Calculated properties

With DFT-r2SCAN, we obtain for Cu₂Zn₃Ga in P-3m1 a V/N of 13.2 Å3/atom. Calculations on K2ZnGeSe4 in I-42m with DFT-r2SCAN yield a V/N of 26.4 Å3/atom. Calculations on the (10-10) face of TaC in P6₃/mmc with DFT-r2SCAN yield a surface energy of 2.23 J/m^2. Measurements on TaC (phase not stated) find a mean surface energy of 1.29 J/m² (1373 K). Calculations on MgCdInAsSe₂ in P3m1 with DFT-r2SCAN yield a V/N of 27.9 Å3/atom. Calculations on TiAu₃ in I4/mmm with DFT-PBEsol yield a V/N of 16.6 Å3/atom. Calculations on ScNb13N in P4/mmm with DFT-r2SCAN yield a bulk elastic modulus of 174 GPa. With DFT-r2SCAN, we obtain for ScSbO₄ in I-4m2 a V/N of 13.3 Å3/atom. With DD-r²SCANH with spin-orbit coupling, we obtain for Cs₅TlSc₂(BO₃)₄ in P-1 a DD-r²SCANH Eg(min. direct) − Eg(fundamental) of 0.08 eV. Calculations on YBiO₄ in P2/c with DFT-r2SCAN yield a V/N of 13.2 Å3/atom. With DFT-r2SCAN, we obtain for Cr₂Co₄Ga₇ in R-3m an E_form of -0.16 eV atom⁻¹. With r²SCAN+rVV10, we obtain for WMoSeS₃ in P3m1 an E_form of -0.87 eV atom⁻¹. With DFT-r2SCAN, we obtain for ScO in P63/mmc an E_form of -3.13 eV atom⁻¹. With DFT-HSE06, we obtain for Sr₅In₂Se₆ in R-3m a theoretical Eg (direct) of 1.79 eV. With DFT-HSE06, we obtain for SiS₂F₁₂ in P-3 a theoretical energy band gap of 7.27 eV. Calculations on LiSmBi2 in P4/nmm with DFT-r2SCAN yield a shear modulus G of 27 GPa and a Young's modulus E of 67 GPa. With r²SCAN+rVV10, we obtain for Pb₄SnSe₅ in I4/m a magnetization M of 0.00 Bohr magnetons per atom. Calculations on GeSe2 in P-3m1 with r²SCAN+rVV10 yield a magnetization M of 0.00 Bohr magnetons per atom. With DFT-r2SCAN, we obtain for Ti4GaC3 in P63/mmc a current spin polarisation (positive for majority spin) of 0.00 %, an ωp,min over all directions of 1.64 eV, a highest Drude plasma frequency along any direction of 3.66 eV, a bulk resistivity times mean free path, ρ0λ of 23.3 10⁻¹⁶ Ω m², a resistivity × electron MFP, best axis of 17.2 10⁻¹⁶ Ω m² and a product of bulk resistivity and mean free path along the least favourable axis of 76.9 10⁻¹⁶ Ω m². With DFT-r2SCAN, we obtain for the (1 1 0) face of V₃AlH in P4₂/mnm a surface energy of 2.48 J/m^2. Calculations on CdSb₂I₂ in R-3m with r²SCAN+D4 yield a V/N of 36.6 Å3/atom. With r²SCAN+U+rVV10, we obtain for Co₇Si₁₂O₂₄Cl₁₄ in P-3 a theoretical Eg (direct) of 3.41 eV. With DFT-r2SCAN, we obtain for ordered Hf₀.₂₅Zr₀.₇₅N in P3m1 a shear modulus G of 163 GPa and a Young's modulus E of 403 GPa. Calculations on MgSc₅S₆ in P-3m1 with DFT-r2SCAN yield a V/N of 17.7 Å3/atom. Calculations on Pd₄Zn₂As in P4/mmm with DFT-r2SCAN yield a V/N of 15.2 Å3/atom. Calculations on cubic perovskite BaNbO₃ (spin-orbit: if heavy) with DFT-r2SCAN yield a ρ(300 K) for 8 nm × 8 nm wire (r2SCAN, SOC-corrected where applicable) of 20.7 μΩ·cm. Calculations on Fe₂TeO₆ in P4₂/mnm (temperature: 300) with Boltzmann equation in PET-OMat, on a structure that the potential relaxed and DFT didn't yield an average κL at 300 K (MLIP, BTE) of 16.48 W m⁻¹ K⁻¹, a lattice thermal conductivity (LTC) along the highest-LTC direction, MLFF-based BTE, 300 K of 20.39 W m⁻¹ K⁻¹, a phonon thermal conductivity κph in the direction where it is lowest, from the Boltzmann equation with an ML potential at 300 K of 14.53 W m⁻¹ K⁻¹, a κL,max/κL,min at 300 K (MLIP, BTE) of 1.40, an average lattice thermal conductivity without isotope scattering at 300 K from the Boltzmann transport equation with a machine-learned interatomic potential of 16.69 W m⁻¹ K⁻¹ and a mean ratio of phonon linewidth to phonon frequency at 300 K from the Boltzmann equation with MLIP force constants of 1.28 %. With DFT-HSE06, we obtain for Cu₄Al₄Si₇P₁₂Se₄ in P-4 a theoretical Eg (direct) of 1.92 eV, a theoretical Eg (with SOC) of 1.89 eV, a density of 3.45 g/cc and an E_compound − E_competing phases of 15 meV/atom. Calculations on BaY3(O2)F9 in P-6m2 with r²SCAN+rVV10 yield an E_form of -4.00 eV atom⁻¹. Calculations on NdYbHf2Si8C3N11 in P1 with DFT-r2SCAN yield a density of 6.14 g/cc and an E_compound − E_competing phases of 13 meV/atom. With DFT-PBEsol, we obtain for ScTi2N3 in Immm a magnetization M of 0.00 Bohr magnetons per atom. With HSE06+D3, we obtain for In₂GaGeS₃ in P-3m1 a magnetization M of 0.00 Bohr magnetons per atom. With r²SCAN with the gap of HSE06, with independent particles, we obtain for HfGeBr₄Cl₂ in P1 a 193 nm k value of the film of 1.04 and a thin-film refractive index (n) at λ = 193 nm of 2.06.